According to GGA-PBEsol, a (001)-oriented surface of orthorhombic Zr2Sn intermetallic (Pnma, No. 62) (18.2-Å-thick slab) has a surface energy per unit area of 1.87 J/m².
At the r²SCAN+D3(BJ)-ATM level, the O_i^0 defect in tetragonal Y5Ag2In intermetallic (I4/mcm, No. 140) (32 atoms per supercell) shows a N(E) within ~0.4 eV of E_F of 1.022 states/eV per atom.
At the r²SCAN+SOC level, tetragonal RuPt3 intermetallic (P4/mmm, No. 123) shows a formation enthalpy of -0.01 eV per atom.
According to HISS+SOC, a (110)-oriented surface of cubic strontium lanthanum gold germanide (SrLaAuGe) (F-43m, No. 216) (7.9-Å-thick slab) (remark: doubtful: it includes the strain energy of another functional's geometry) has a surface energy per unit area of 0.71 J/m².
According to PBEsol+DMFT, tetragonal strontium ruthenium rhodium silicide (SrRuRhSi2) (I-4m2, No. 119) has a largest long-lived d-shell local moment in the paramagnetic state of 0.052 Bohr magnetons, a maximum equal-time d-shell moment of 1.402 Bohr magnetons and a quasiparticle mass renormalisation of 1.058.
According to PET-OMat-S (machine-learned potential), orthorhombic Ta6MnFeIr8 intermetallic (Immm, No. 71) has an average volume per atom of 15.4 Å^3/atom.
At the SevenNet-0 (machine-learned potential) level, a (11-20)-oriented surface of trigonal NiSrTeO6 (P312, No. 149) (10.0-Å-thick slab) shows a surface energy per unit area of 0.83 J/m².
According to HSE, the (11-20) surface of InAl4As4Sb (R3m) (6.2 Å film) has a calculated direct gap E_g,dir of 0.818 eV.
According to r²SCAN, a (10-11)-oriented surface of hcp elemental silver (P6_3/mmc, No. 194) (6.6-Å-thick slab) has an E_vac − E_F of 4.36 eV. Measurements on Ag (phase not stated) find a work function of 4.23 eV (average of widely scattered measurements).
According to SevenNet-0 (machine-learned potential), Ag3Al5 (P3m1) has a bulk elastic modulus of 86 GPa.
According to r²SCAN, orthorhombic TaNb2Mo3 intermetallic (Cmmm, No. 65) has a lattice parameter along the a axis of 3.221 angstrom, a cell parameter along the b axis of 4.617 angstrom and a c of 13.45 angstrom.
According to GGA-PBEsol, the Fe_Pt defect in tetragonal Y2Pt2Sn intermetallic (P4/mbm, No. 127) (1 out of 12) has a lattice parameter along the a axis of 7.592 angstrom, a c of 3.696 angstrom, an average distance from the dopant site to its 9 nearest neighbors of 2.870 angstrom and a lattice volume change on a per-atom basis of -0.396 %.
At the GGA-PBEsol level, orthorhombic W5Sn intermetallic (Cmmm, No. 65) shows a N(E) within ~0.4 eV of E_F of 0.699 states/eV per atom.
According to HSE, CdHgZn3Te5 (Cm) has a calculated direct gap E_g,dir of 1.409 eV.
At the r²SCAN level, the Si_Ge^0 defect (6-fold site) in monoclinic HfGe3Si2N8 (C2/m, No. 12) (28 atoms per supercell) shows a calculated largest E_g near the Fermi energy of 1.398 eV and a calculated energy separation between the highest filled and lowest empty states of 1.398 eV.
At the SevenNet-0 (machine-learned potential) level, orthorhombic ordered ZrTe0.5Se0.5 (Pmc2_1, No. 26) shows a θ_D from elastic constants of 265.9 K.
At the r²SCAN level, a (100)-oriented surface of tetragonal Y3CBi (P4/mbm, No. 127) (6.9-Å-thick slab) shows a surface energy per unit area of 0.99 J/m².
At the HSE level, the (11-20) surface of CrTi2ZrN4 (R3m) (7.6 Å film) shows an E_vac − E_F of 2.99 eV.
At the r²SCAN level, the V_Zn^0 defect (site 4 of 7) in triclinic ordered Mg0.125Zn0.875S0.5Se0.5 (P1, No. 1) (32 atoms per supercell) shows an average outward movement of the atoms coordinating the defect site of -0.089 angstrom and a largest displacement magnitude among host-lattice atoms of 0.160 angstrom.
According to HISS, a thin film exposing the (110) face of Ti2NbRu3 intermetallic (~9 Å thick ({110} of the parent cubic lattice), outermost Ru replaced by Al) has a N(E) within ~0.2 eV of E_F of 0.284 states/eV per atom.
According to r²SCAN+SOC, a (101)-oriented surface of tetragonal Mg4Pd5Au intermetallic (P4/mmm, No. 123) (12.6-Å-thick slab) (remark: doubtful: it includes the strain energy of another functional's geometry) has a surface energy per unit area of 1.47 J/m².
According to PBEsol+SOC, the V_Al^0 defect (site 1 of 2) in triclinic Al2HgSeTe3 (P1, No. 1) (35 atoms per supercell) has a net spin magnetization integrated over the cell of 0.978 Bohr magnetons, a largest single-site spin moment (m_max) of 0.262 Bohr magnetons and a maximum on-site orbital magnetic moment (absolute value) of 0.019 Bohr magnetons.
At the OFR2 level, the (101) surface of Mg5LaAg4 (P4/mmm) (9.7 Å film) (remark: doubtful: it includes the strain energy of another functional's geometry) shows a surface energy per unit area of 1.01 J/m².
According to revTPSS, tetragonal TiNb2Ru6Al3 intermetallic (I4/mmm, No. 139) has a N(E) within ~0.4 eV of E_F of 0.507 states/eV per atom.